We ran HSE06 hybrid DFT on the hafnium-beryllium pair (HfAl–BeAl) in aluminum nitride (charge -1, spin 1/2, about C1 symmetry, nucleus: Al with 4 N at 1.87 to 1.90 Å, 5.36 Å from the atom with the most spin) (remark: the isotropic part lacks core polarization) and found that its isotropic ²⁷Al hyperfine coupling a is 18.2 MHz and its axial ²⁷Al hyperfine coupling b (A∥ = a + 2b) is 0.91 MHz.
When a bismuth substitutional on aluminum in α-Al₂O₃ [R3̄c, no. 167] (charge +1, spin 1/2, about C3 symmetry, nucleus: Al with 6 O at 1.80 to 1.98 Å, 2.96 Å from the atom with the most spin, mean of 3 alike) is calculated with DD-PBE0 on HSE06 geometries (remark: the isotropic part lacks core polarization), the isotropic ²⁷Al hyperfine coupling a is -4.67 MHz and the axial ²⁷Al hyperfine coupling b (A∥ = a + 2b) is 0.32 MHz.